Simulation summary

formula & case & method & remark & infrared band strength per cell for out-of-plane polarisation [km/mol] \\
\hline
SiO2(101) (α-cristobalite, 4.9 single silanols/nm²) & band of the antisymmetric deformation of CH3 bonded to Si (6 modes per cell) at the reacting site before the step O-SiMe3* + ZrCl4 → O-ZrCl3* + SiMe3Cl (earlier: SiMe3(NMe2) binds at O-H and loses NMe2 as HNMe2), cell area 1.6 nm² & r²SCAN+rVV10 & not checked against measurements & 9.4 \\